First-principles data

According to HSE06-D3(BJ)//r2SCAN+rVV10, the reaction C4H9S* → C4H8 + S* + H* at a full inhibitor layer of butanethiol (bound by BuSH → C4H9S* + H*; 0.8 per nm²) on bare a-HfO2 (1.19 nm² of surface per supercell) (remark: r2SCAN+rVV10 missed its lab check on layers' densities and losses; one patch of a glass that a learned potential made) has an activation energy of 2.66 eV, an energy of reaction to the adsorbed products of 0.73 eV, a reaction energy to the separated products of 1.41 eV and a ΔE_des (gaseous product) of 0.68 eV.